H–Ge pair (neutral atoms, isolated), pair energy minus the sum of the isolated-atom energies, lowest state found
functional: scalar-relativistic r²SCAN
remark: not checked against measurements
interaction energy ΔE_int at 0.25 Å: 421.3 eV
interaction energy ΔE_int at 0.3 Å: 272.8 eV
interaction energy ΔE_int at 0.35 Å: 185.3 eV
interaction energy ΔE_int at 0.4 Å: 131.2 eV
interaction energy ΔE_int at 0.45 Å: 96.25 eV
interaction energy ΔE_int at 0.5 Å: 72.44 eV

a single Cu adatom at a close-packed step, with Mn in every second site of its edge, of Cu(100)
functional: RPBE
remark: the same calculation in r2SCAN+rVV10 missed its lab check on barriers; the added element's arrangement is assumed
diffusion barrier for hops on the terrace above the step: 0.519 eV
barrier to adatom hopping along the ascending step edge, on the lower terrace side: 0.319 eV
energy barrier for an adatom at the upper step edge to hop down to the lower terrace: 0.588 eV
EES (hopping), descent saddle relative to terrace saddle: 0.044 eV
Eex for descent of the step (from the upper edge): 0.427 eV
additional step-edge barrier for exchange descent, taken as descent saddle energy minus terrace saddle energy: -0.117 eV

Ti–La pair (neutral atoms, isolated), in the lowest electronic state located
functional: scalar-relativistic r²SCAN
energy of the highest occupied orbital at an internuclear distance of 0.3 Å: -4.87 eV
energy of the highest occupied orbital at an internuclear distance of 0.35 Å: -5.32 eV
energy of the highest occupied orbital at an internuclear distance of 0.4 Å: -5.24 eV
energy of the highest occupied orbital at an internuclear distance of 0.45 Å: -2.87 eV
energy of the highest occupied orbital at an internuclear distance of 0.5 Å: -3.65 eV
energy of the highest occupied orbital at an internuclear distance of 0.6 Å: -3.73 eV

F-terminated Si(111) with one F per top-layer Si atom, etch step (*Si)3SiF + Cl(g) → (*Si)2SiClF + *Si• (Cl• breaking the Si-Si back bond), cell area 1.15 nm²
functional: RPBE//r²SCAN+rVV10
remark: r2SCAN+rVV10 missed its lab check on barriers; a barrierless path may exist; its electronic state is in doubt; semilocal DFT tends to lower or remove radicals' barriers; the saddle may be that of another motion; without the halogen atom's spin-orbit coupling
ETS − E_separated reactants: -0.85 eV

amorphous InGaZnO4 with 6.9 OH per 100 Å² of surface, reaction Ru(tmm)(CO)3 → Ru(tmm)(CO)2* + CO (Ru(tmm)(CO)3 = tricarbonyl(trimethylenemethane)ruthenium), surface cell area 1.16 nm², p = 10 Pa
functional: transition-state theory on optB88-vdW//r²SCAN+rVV10
remark: r2SCAN+rVV10 missed its lab check on sticking probabilities; one patch of a glass that a learned potential made; the slab has a lower form; with estimated vibrations
log₁₀ of the net reaction rate per surface site (s⁻¹) at 150 °C, side reactions ignored: -8.0
log₁₀ of the net reaction rate per surface site (s⁻¹) at 250 °C, side reactions ignored: -6.6
log₁₀ of the net reaction rate per surface site (s⁻¹) at 350 °C, side reactions ignored: -5.6
log₁₀ of the net reaction rate per surface site (s⁻¹) at 450 °C, side reactions ignored: -4.9

wolfram in #229, pulled along [111] under a steady isostatic pressure of 4 GPa, otherwise free to deform, stress and strain zeroed after pressurization
functional: GGA-PBEsol
remark: not checked against measurements
ideal tensile strength (first maximum of the true stress): 43.5 GPa
ε_eng at peak tensile stress: 25 %

amorphous InGaO_x (In/Ga = 1/1), Ga atom (with a share of the trapped electrons; neighbours O at 1.86, 1.88 and 1.89 Å; nearest metal Ga at 2.45 Å; 1.58 Å from the defect) at an O vacancy (charge 0; the missing O was bonded to 1 In and 2 Ga; nearest metals Ga at 1.4 Å, Ga at 1.6 Å, In at 2.6 Å, In at 3.8 Å and In at 3.9 Å)
functional: LAK on r²SCAN geometries
remark: such values missed their lab check; a learned potential made the glass; the sign means little, as η is near 1
NQCC C_Q for Ga-71: 21.0 MHz
EFG tensor asymmetry: 0.92

carborundum in #186, Cu interstitial at a 1SSF(4,2) on (0001), 6H polytype, Zhdanov symbol read towards the Si-terminated face, charge state q = +1
functional: r²SCAN
net Bader charge on Cu at the most stable site in or next to the fault: 0.32 e
nearest-neighbour distance for Cu at its most stable site in or next to the fault: 1.962 Å
net atomic charge of Cu from Bader analysis, far from the fault: 0.32 e
nearest-neighbor distance of Cu far from the fault: 1.963 Å